Simulation summary

With MACE-MPA-0 (machine-learned potential), we obtain for AgCo$_{4}$Ni$_{3}$ (space group P3m1) ((0001) biaxial strain, ε = -2.25%) a strain-induced change in total energy of 15.87 meV per atom and an average in-plane stress (tensile positive) of -10.07 GPa.
With r2SCAN+D3(BJ), we obtain for TiW2Ga3 (space group Cmmm) a DOS within ~0.2 eV of E$_{F}$ of 0.524 states/eV per atom.
Calculations on AlGaB$_{4}$ (space group Immm) with MACE-MPA-0 (machine-learned potential) yield an average volume per atom of 9.0 Å³/atom.
With DFT (PBEsol), we obtain for AgBSi4N4 (space group P-43m) an electron effective mass m* of 0.48 m_e.
With rigid-ion Morse (force field), we obtain for CuCrO$_{2}$ (space group P6$_{3}$/mmc) ((0001) biaxial strain, ε = -0.75%) a strain-induced change in total energy of 1.228 meV per atom and an average in-plane stress (tensile positive) of -2.369 GPa.
Calculations on Ba$_{2}$SnTiO$_{6}$ (space group P4/mmm) (initialized in the P4/mmm phase) with DFT-LDA yield a formation energy from the elements of -3.11 eV/atom.
Calculations on Li$_{4}$Cl$_{2}$IBr (space group I$\bar{4}$) with AM05 (remark: doubtful: it includes the strain energy of another functional's geometry) yield a formation energy from the elements of -1.59 eV/atom.
With DFT (r2SCAN), we obtain for In$_{2}$GaSb$_{3}$ (space group C2/c) a ρ$_{calc}$ of 6.887 g cm⁻³, a mean nearest-neighbour distance of 2.919 Å and a conventional unit-cell parameter β of 109.0 deg.
Calculations on Gd2MoO2 (space group I4/mmm) (+2% uniaxial strain along [001]) with DFT (PBEsol) yield a lattice constant a of 3.865 Å, a lattice constant c of 12.84 Å, a ρ$_{calc}$ of 7.663 g cm⁻³, a mean nearest-neighbour distance of 2.483 Å, a shortest O nearest-neighbour distance of 2.248 Å and a largest O–ligand distance in the first coordination shell of 2.248 Å.
Calculations on PdZrMoSe$_{6}$ (space group P3m1) with HISS yield a computed energy band gap of 0.00 eV.
With hybrid DFT (HSE06), we obtain for Mg$_{2}$SiO$_{4}$ (space group P$\bar{3}$m1) ((0001) biaxial strain, ε = -0.8%) a lattice constant a of 5.894 Å, a lattice constant c of 4.789 Å, a ρ$_{calc}$ of 3.243 g cm⁻³, a mean nearest-neighbour distance of 1.763 Å, a shortest Si nearest-neighbour distance of 1.614 Å and a largest Si–ligand distance in the first coordination shell of 1.651 Å. In experiments on unstrained Mg2SiO4 (olivine, Pnma), the density is 3.22 g/cm³.
With SOGGA, we obtain for HfW$_{2}$TaC$_{4}$ (space group C2/m) a DOS within ~0.2 eV of E$_{F}$ of 0.260 states/eV per atom.
With PET-MAD-S 1.6+D3(BJ) (machine-learned potential), we obtain for Cd$_{2}$SeTe (space group P3m1) an average volume per atom of 31.4 Å³/atom.
Calculations on FrCs2Ag3Sb2 (space group R-3m) with DFT (r2SCAN) (remark: without LO-TO splitting) yield a top zone-centre optical mode of 194 1/cm.
With DFT (r2SCAN), we obtain for TiSn$_{4}$C$_{5}$ (space group P3m1) an onset of the high-absorption region (α ≥ 10/μm) of 2.308 eV, a 589 nm reflectivity of 33.65 %, a refractive index at 589 nm of 3.754, a k (589 nm) of 0.182, a refractive index at 193 nm of 2.201 and a k (193 nm) of 2.127.
With rev-vdW-DF2, we obtain for RuBi$_{4}$Br$_{2}$ (space group I4/m) ((110) biaxial strain, ε = +3%) (remark: doubtful: the cells may differ in a second way, such as a distortion that only some of them made, so their differences needn't come from the stated change) an average volume per atom of 32.4 Å³/atom.